Computed values

DFT-r2SCAN gives Al on Zr's site next to La on Hf's site in HfZrO4 (space group Pc) (polar orthorhombic phase, Hf and Zr in alternate (001) planes, charge -2) (remark: such values missed their lab check) an initial-state O 1s core-level binding energy shift relative to the pristine crystal for an atom 1.1 Å from the defect center of -0.81 eV, an initial-state O 1s core-level binding energy shift relative to the pristine crystal for an atom 1.7 Å from the defect center of -0.21 eV, an initial-state O 1s core-level binding energy shift relative to the pristine crystal for an atom 2.6 Å from the defect center of -0.54 eV, an initial-state O 1s core-level binding energy shift relative to the pristine crystal for an atom 2.7 Å from the defect center of -0.42 eV, an initial-state O 1s core-level binding energy shift relative to the pristine crystal for an atom 3.0 Å from the defect center of -0.71 eV and an O 1s EB(defective) − EB(pristine), initial state only, single atom, 3rd highest value of 3 kinds of site at 3.1 Å from the defect centre of -0.78 eV.